Simulation summary

crystal	symmetry	functional	remark	electron mean free path at 295 K, as ρλ over the phonon-limited resistivity (along a) [nm]	electron mean free path at 295 K, as ρλ over the phonon-limited resistivity (along c) [nm]	current-weighted electron mean free path at 295 K (along a) [nm]	current-weighted electron mean free path at 295 K (along c) [nm]
tetragonal Cu₂LaSi₂	I4/mmm	r2SCAN + Boltzmann transport	this method missed its lab check	12.5	11.0	13.3	12.0